First-principles data

According to r²SCAN ΔSCF, Bi on Ti's site in anatase TiO2 (space group I41/amd) (charge -1, atom: O with 2 Ti at 1.91 to 1.95 Å and 1 Bi at 2.30 Å, 2.3 Å from the defect) (remark: such values missed their lab check) has an O 1s core-level shift relative to the perfect crystal of -0.43 eV, an initial-state contribution to the O 1s core-level shift relative to the perfect crystal of -0.28 eV and a final-state relaxation contribution to the O 1s BE shift from the perfect-lattice value of -0.15 eV.
According to HSE06 ΔSCF, an added O atom (bonded to 1 O at 1.45 Å and 1 Al at 1.81 Å with an angle of 96°; 4.1 Å into the amorphous Al2O3 from the interface) at interstitial O (charge 0; 4.1 Å into the amorphous Al2O3 from the interface) in a stack of orthorhombic Hf0.5Zr0.5O2(100)/amorphous Al2O3 stack (remark: atoms' shifts narrowly missed their lab check; one small model of the interface; the alloy is an ordered stand-in; a lower structure may be missing; includes this model's interface dipole) has an O 1s core-level binding energy shift, referenced to the mean line inside orthorhombic Hf0.5Zr0.5O2 without the defect of 2.33 eV.
At the HSE06-D3(BJ)//r²SCAN+rVV10 level, the reaction Hf* + 4 Cl* + 3 NH3(g) → Hf vacancy + HfCl(NH2)3(g) + 3 HCl(g) at a top Hf atom (originally bonded to 4 O and 3 Cl) on Cl-covered monoclinic HfO2(-111), 9.2 Cl atoms/nm² (surface unit cell of 1.31 nm²) (remark: r2SCAN+rVV10 missed its lab check on which materials etch; includes the strain of a crowded layer; may include a rearrangement of the surface) shows an energy of the overall reaction per atom removed of 4.84 eV.
At the PBEsol on r²SCAN+rVV10 geometries level, a free-standing rutile (P42/mnm) TiO2(110) slab with 6 cation layers ((2×1) slab cell, clean, 1 La-for-Ti and 1 F-for-O substitutions per 38 Å² surface unit cell, dopants in the subsurface cation layer (second from the surface)) (remark: the same calculation in r2SCAN+rVV10 missed its lab check) shows an E_seg vs. slab center (negative favors segregation) of -0.488 eV per La.
At the r²SCAN level, a Ga atom (with a share of the trapped electrons; neighbours O at 1.84, 1.93 and 2.10 Å; nearest metal Ga at 2.49 Å; 1.67 Å from the defect) at an O vacancy (charge 0; the missing O was bonded to 3 Ga; nearest metals Ga at 1.2 Å, Ga at 1.7 Å, Ga at 2.6 Å, Ga at 3.1 Å and Ga at 3.1 Å) in amorphous Ga-Zn oxide (Ga:Zn = 5:1) (remark: such values missed their lab check; a learned potential made the glass; includes a lasting rearrangement of the glass; the sign means little, as η is near 1) shows a ⁷¹Ga NMR quadrupolar coupling parameter C_Q of 27.6 MHz and an EFG tensor asymmetry of 0.88.
According to r²SCAN+rVV10, the band of the W-F stretch of F bonded to W (the higher in wavenumber of 2 such; one mode per cell) at the reacting site after the step O-H* + O-WF5* → (O)2WF4* + HF (earlier: WF6 binds at O-H and loses F as HF) on amorphous InGaZnO4 surface carrying 6.9 × 10¹⁴ OH/cm² (1.2 nm² supercell) (remark: not checked against measurements; one small patch, and a learned potential made the glass; the product may have lower forms) has an IR intensity per cell from the dynamic dipole normal to the surface of 120 km/mol.
At the HSE06 on r²SCAN+rVV10 geometries level, P42/nmc-phase Hf0.5Zr0.5O2 with 3.12% Al and 3.12% Gd cation substitution, compensated by vacancies on 1.56% of the O sites (zero pressure, one Hf15Zr15AlGdO63 SQS) (remark: not checked against measurements; 4f levels left out) shows a shift of the highest occupied level from its position in the polar Pca2_1 phase, using anion alignment of -0.09 eV and a CBO with respect to the polar Pca21 phase, aligned at the anions of 0.37 eV.
According to r²SCAN, substitutional In on the P site near the In-terminated InP(001) surface covered with Al2O3 (7.8 Å into the InP from interface 2, the lower cation-terminated (001) face of InP against Al2O3, at a site bonded to 4 In) (remark: one site in one model; shallow levels aren't counted) has a stable defect charge at EF − EV = 0, with EV that of InP of 2 e and a stable charge q at the InP conduction-band edge Fermi level position of -1 e.